DFT results

K(NH3)2NH2 (C2221), (100) surface, ending in half a plane of K over 2 H by r2SCAN+rVV10 -> out-of-plane displacement of outer potassium atoms (positive away from the slab centre) -0.30 Å
PtB (I4/mmm), (001) surface plane, top layer B, then 2 Pt by DFT (r2SCAN) -> surface energy γ 1.7 J/m^2
orthorhombic Si2N2O (Cmc2_1), H_i diffusion, -1 charge state by DFT (r2SCAN) -> migration energy along [0 1 0] 0.92 eV, upper bound on the migration barrier in the (1 0 0) plane 1.00 eV, 3D migration energy E_m (upper bound) 2.49 eV
CuAl3P2Se2 (P-4m2), P on Se's site, in the growth that favours it most by r2SCAN with HSE06 band edges -> formation energy for E_F in the middle of the band gap 0.57 eV
NaErSe2 (R-3m), (10-11) surface, ending in half a plane of Na over Se, from the bulk band edges by hybrid DFT (HSE06) (remark: 4f levels left out) -> E_vac − E_CBM 2.8 eV
Y10Sn3Sb3 (P-62m), (0001) surface, ending in 2 Y over Y3Sn3 by DFT (r2SCAN) -> work function Φ 2.3 eV
Ta2Bi4O11 (P-1), Ta monovacancy (V_Ta), site 2i at 0.41 0.2 0.69, in the growth that favours it most by r2SCAN with HSE06 band edges -> formation energy for E_F in the middle of the band gap 2.22 eV
α-GaN, pair made of C replacing N and a N monovacancy (C_N–V_N) by hybrid DFT (HSE06) -> metastable E(+2/+1) - E_VBM 0.96 eV, metastable E_CBM - E(+2/+1) 2.24 eV, metastable E(+1/0) - E_VBM 0.83 eV, metastable E_CBM - E(+1/0) 2.37 eV
ZnCd3S4 (P-43m), S interstitial (S_i), in the growth that favours it most by r2SCAN with HSE06 band edges -> charge-state -2 formation energy (E_F at the VB maximum) 6.24 eV
Ba3Si2B6O16 (P-1), F replacing O (F_O), site 2i at 0.2 0.32 0.99 by r2SCAN with HSE06 band edges -> no-phonon line energy for hole trapping by the defect in charge state -1 4.36 eV, reorganisation energy λ for hole capture by a centre of charge -1 2.08 eV, average vibrational quantum for hole capture by a center of charge -1 100 meV, Huang–Rhys factor S (lower bound, hole capture, q = -1) 20.9, classical activation energy for non-radiative capture of a hole by the defect with charge -1 0.62 eV, vertical emission energy for radiative hole capture by the -1 state 2.28 eV
HfZrO4 (Pc), Si on Hf's site next to Si on Hf's site, an ordered alloy by hybrid DFT (HSE06) (remark: some electrons of Si_Hf–Si_Hf(-2) may be the host's own; shallow levels aren't counted) -> lower limit of the stable charge-state range -2 e
Ca2SrO3 (P-3m1), Ni replacing Ca (Ni_Ca), in the growth that favours it most by r2SCAN with HSE06 band edges -> charge-state +2 formation energy (E_F at the VB maximum) -0.45 eV, charge-state +1 formation energy (E_F at the VB maximum) 0.21 eV, charge-state 0 formation energy (E_F at the VB maximum) 1.23 eV, charge-state -1 formation energy (E_F at the VB maximum) 4.98 eV, charge-state -2 formation energy (E_F at the VB maximum) 9.48 eV
Pd5Sr (P6/mmm), (10-11) surface plane, top layer a half-occupied layer of Pd, then Pd and SrPd2 by DFT (r2SCAN) -> out-of-plane displacement of outer palladium atoms (positive away from the slab centre) -0.07 Å
Y5Sb4S (I4/m), (110) surface, ending in YSb over Sb by r2SCAN+rVV10 -> mean of the two principal surface stresses (tension positive) 1.2 N/m
NaCl-type HfC, (110) surface plane, top layer HfC, then HfC by DFT (r2SCAN) -> out-of-plane displacement of outer hafnium atoms (positive away from the slab centre) -0.15 Å, out-of-plane displacement of outer carbon atoms (positive away from the slab centre) -0.08 Å
Mg4TeSe3 (R3m), Mg–Te exchange defect, charge: 0 by r2SCAN+rVV10 (remark: ends as another defect, in which an exchanged atom lies far from the site that it was given) -> antisite pair formation energy (nearby sites) 6.64 eV